Calculated properties

Calculations on a thin film exposing the (100) face of Ba2Ag (about 12 Å thick, with Zn for the outermost Ag) with PBEsol yield an avg. NN distance rNN of 3.382 Å, a thickness t measured between outermost atomic centres of 10.14 Å and a nearest-neighbour separation between a substitutional atom and the host film of 3.344 Å. Calculations on a neutral indium antisite on the calcium site (InCa) in Ba4CaInAl5 (No. 187) (44-atom cell) with r²SCAN+SOC yield a D(E) averaged from about 0.4 eV below to about 0.4 eV above EF of 0.504 states/eV per atom. Calculations on Ba2NiCu (No. 160) with HISS yield a D(E) averaged from about 0.2 eV below to about 0.2 eV above EF of 0.808 states/eV per atom and an average Fermi velocity of 3.779 10⁵ m/s. With BEEF-vdW, we obtain for Cd substituting for Zn in Cu4Zn3 (R-3) (1 in 12) a D(E) averaged from about 0.4 eV below to about 0.4 eV above EF of 0.270 states/eV per atom. With r²SCAN+D3(BJ)-ATM, we obtain for an antimony atom occupying a selenium lattice site (SbSe) (site 1 of 6) in NbMo3Se6Te2 (No. 1) (1 in 12) (remark: doubtful: the average over energy may be far from the value at the Fermi level itself, and can even change the other way) a D(E) averaged from about 0.4 eV below to about 0.4 eV above EF of 0.426 states/eV per atom. With mBEEF, we obtain for Ti3Ni2 (No. 123) a D(E) averaged from about 0.2 eV below to about 0.2 eV above EF of 1.160 states/eV per atom. With PBEsol, we obtain for La2SeSO2 (No. 36) (remark: doubtful) a directionally averaged hole effective mass (harmonic mean) of 0.728 mₑ. With HSE06, we obtain for a thin film exposing the (010) face of lead dioxide (about 15 Å thick) a calculated Eg^dir of 1.116 eV. With PBEsol, we obtain for corundum-type V2O3 (R-3c) a D(E) averaged from about 0.2 eV below to about 0.2 eV above EF of 0.305 states/eV per atom, a spin polarization near the Fermi level of 22.89 % and a largest local magnetic moment (spin contribution) of 0.863 μ_B. When it is measured, the ordered moment is 1.2 μB (for V). With PET-MAD-S 1.6 (machine-learned potential), we obtain for the (010) face of In2PSb (No. 46) (11.0 Å film) a surface energy of 0.48 J m-2. With HSE06, we obtain for a germanium atom occupying an arsenic lattice site (GeAs) (site 1 of 2) in Al3PAs2 (No. 186) (1 in 16) (remark: doubtful) a total spin magnetic moment of the cell of 0.000 μ_B and a largest local magnetic moment (spin contribution) of 0.000 μ_B. With PBEsol, we obtain for a ruthenium atom occupying a cobalt lattice site (RuCo) (site 1 of 3) in Hf2Co5B4 (No. 69) (1 in 15) a D(E) averaged from about 0.4 eV below to about 0.4 eV above EF of 0.524 states/eV per atom.